Computed values

compound & symmetry & case & method & remark & result \\
\hline
MnFe & P4/mmm & - & PBEsol & doubtful & electronic density of states near the Fermi level (within about 0.2 eV) 1.458 states/eV per atom; mean Fermi velocity ⟨v$_{F}$⟩ 3.230 10⁵ m/s \\
VSe$_{2}$ & - & freestanding sheet, constrained to the VS$_{2}$ lattice & PBE & - & electronic density of states near the Fermi level (within about 0.2 eV) 0.738 states/eV per atom \\
HfVSe$_{4}$ & Cmmm & - & PBEsol & - & electronic density of states near the Fermi level (within about 0.2 eV) 0.652 states/eV per atom; spin polarisation of the electronic states near the Fermi level 82.38 %; maximum spin magnetic moment on a single atom 1.290 μB \\
Ta3NiSi4 & Pm & -3% biaxial strain in the (001) plane & RPBE & doubtful: the average over energy may be far from the value at the Fermi level itself, and can even change the other way & electronic density of states near the Fermi level (within about 0.2 eV) 0.391 states/eV per atom \\